Calculations on hexagonal YbCdGe (space group No. 189) with r²SCAN yield a volume of 22.2 Å³/atom.

With r2SCAN+U, we obtain for trigonal NiMnAsO₆ (space group No. 163) a site moments (Ni) of 1.79 μB, a site moments (Mn) of -2.51 μB and a site moments (O) of 0.17 μB.